Calculated properties

a-SiO2 with a surface OH coverage of 4.1 per nm², reaction O-[C3H9Si]* + InMe3 → O-InMe2* + [C3H9Si]Me (InMe3 = trimethylindium) at a full inhibitor layer of (dimethylamino)trimethylsilane (bound by SiMe3(NMe2) + H* → SiC3H9* + C2H7N; 2.8 per nm²), less one molecule per cell,, surface cell area 1.45 nm²
functional: rev-vdW-DF2//r2SCAN+rVV10
remark: not checked against measurements; one patch of a glass that a learned potential made; the slab has a lower form
energy of the transition state with respect to the separated reactants: 1.68 eV
activation energy from the adsorbed state: 2.22 eV
adsorbed-product state energy with respect to the isolated reactants: -0.27 eV
reaction energy from the separated reactants to the separated products: 0.22 eV

amorphous InGaZnO4 of low density (4.75 g/cm³), O atom (bonded to 1 In and 3 Zn; 3.95 Å from the defect) at interstitial H (charge +1; as a hydroxyl; nearest metals In at 2.6 Å, In at 2.7 Å, Zn at 3.0 Å, Zn at 3.6 Å and Zn at 3.8 Å)
functional: r2SCAN
remark: not checked against measurements; a learned potential made the glass; without the cell's charged background, about 0.2 eV higher per unit of positive charge; with the core hole its sign may differ
initial-state ΔBE(O 1s) vs. the O mean in the defect-free film: -0.16 eV
initial-state O 1s core-level binding energy shift relative to the same atom in the defect-free structure: 0.07 eV

reaction Ru(cymene)(tmm)(g) + 7/2 chd(g) → Ru(s) + 35/6 C6H6(g) + 13/2 H2(g), chd: 1,3-cyclohexadiene, cymene: p-cymene, tmm: trimethylenemethane
functional: CCSD(T) with measured sublimation enthalpies
reaction enthalpy at 298 K: -0.28 eV